DFT results

Crystal	Space group	Case	experimental value	Method	Remark	Result
Cd₅In₂S₈	I4̄m2, tetragonal	-	-	PBEsol	-	formation energy -0.61 eV atom⁻¹
Ga7AsSb6	R3m	-	-	PET-MAD-S 1.6 (machine-learned potential)	-	cell volume per atom 28.0 Å3/atom
HfAl₂	Cmmm, orthorhombic	-	-	r²SCAN	without LO-TO splitting	top zone-centre optical mode 333 cm^-1
SrCa₃Li₂	P4mm, tetragonal	-	-	r²SCAN	-	theoretical VBM–CBM gap 0.00 eV
BFO	R3̄c, rhombohedral	-	-	r²SCAN	-	theoretical VBM–CBM gap 0.15 eV
La₂O₂ClI	P4mm, tetragonal	-	-	r²SCAN	-	cell volume per atom 23.3 Å3/atom
Ca₅Se₄Te	I4/m, tetragonal	-	-	GW (G0W0 from r2SCAN)	-	theoretical VBM–CBM gap 3.67 eV
Sc₄CSeS₂	P2/m, monoclinic	-	-	PET-MAD-S 1.6 (machine-learned potential)	without LO-TO splitting	top zone-centre optical mode 462 cm^-1
GeSi₂	P3m1, trigonal	+1.2% uniaxial strain along [0001]	-	GFN1-xTB (tight binding)	-	theoretical lowest direct band-gap energy E_dir 1.078 eV
Ba2LaNbO6	R-3	-	-	HSE06	-	theoretical lowest direct band-gap energy E_dir 4.755 eV
Cs2TlCl3	Immm	-0.75% biaxial strain in the (001) plane	-	PET-OMAD-S+D3(BJ) (machine-learned potential)	without LO-TO splitting	top zone-centre optical mode 144 cm^-1
NbCd2	P6/mmm	-	-	HSE06	-	theoretical VBM–CBM gap 0.00 eV
InGa₃P₂Sb₂	R3m, rhombohedral	-	-	PBEsol	-	bulk modulus B_0 59 GPa
wurtzite silicon carbide	-	+1.5% shear strain between [1-100] and [0001]	unstrained SiC (2H, P63mc): band gap 3.2 eV	SCAN	-	theoretical VBM–CBM gap 2.62 eV
CsCl-type MnPd	-	+2% biaxial strain in the (110) plane	-	PET-OMat-S (machine-learned potential)	not the ground state; without LO-TO splitting	top zone-centre optical mode 197 cm^-1
MgRh₂In	Fm3̄m, cubic	-	-	LDA	-	theoretical VBM–CBM gap 0.00 eV